interstitial O in amorphous InGaZnO4, at a site where it rests at charge 0 as a peroxide ion, with O bonded to Ga at 2.00 Å, Zn at 2.28 Å, and O bonded to Ga at 1.93 Å, Zn at 2.14 Å, In at 2.43 Å by r2SCAN (remark: a learned potential made the glass; not checked against measurements, and a related check on crystals missed; a single hole may be bound too weakly; one site in one model; a lower form of another sort isn't counted) -> transition level below conduction band (0/-1) 0.24 eV, transition level above valence band (0/-1) 1.01 eV